DFT results

Q: What does PBE give for TaW (R-3m, #166)?
A: The formation energy is 0.4 eV/atom.

Task: estimate the PBE result for Cs2BrI (P4/mmm).
Answer: calculated band gap 3.7 eV

Task: estimate the r²SCAN result for beta-potassium carbonate (uniaxial strain ε = +1% along [010]).
Answer: lattice constant a 5.581 Å, lattice constant b 10.15 Å, lattice constant c 6.712 Å, density 2.460 g/cm³, mean distance to the nearest neighbour 1.773 Å and shortest distance from O to its first shell of neighbours 1.297 Å
When unstrained K2CO3 (P21/c) is measured, the density is 2428 kg/m³ (293 K).

Task: estimate the SevenNet-l3i5 (machine-learned potential) result for Ca2HfSnO6 (Fm-3m, #225).
Answer: formation energy -2.7 eV/atom

Q: What does PBEsol give for PtNi2GeSi2 (Pmm2, #25) (remark: without LO-TO splitting)?
A: The highest zone-center phonon frequency is 434 cm-1.

Q: What does LAK give for HfTiS4 (I-4m2) (at 5 GPa) (remark: doubtful)?
A: The density of states within about 0.2 eV of the Fermi level is 0.041 states/eV per atom.

Q: What does revPBE give for MnO (manganese(II) oxide) (P42/mmc, #131) (remark: not the ground state)?
A: The net magnetic moment is 1.8 μB/atom.

Q: What does MACE-MPA-0 (machine-learned potential) give for W6IrPt (P4/mmm)?
A: The volume is 16 Å³/atom.

Q: What does PBEsol give for Ga-III (I4/mmm)?
A: The density of states within about 0.2 eV of the Fermi level is 0.379 states/eV per atom and the mean Fermi velocity is 16.44 10⁵ m/s.

Task: estimate the LDA result for Li4AgCl5 (R-3m, #166) (ε = +2% along [11-20], all other strain components zero).
Answer: mean electron effective mass 0.61 m_e

Task: estimate the PBEsol result for Lu3LaB (Pm-3m, #221).
Answer: calculated band gap 0.0 eV

Q: What does LDA give for 1T-titanium disulfide (P-3m1, #164)?
A: The lowest optical phonon at the zone centre (negative if imaginary) is 194.2 cm⁻¹.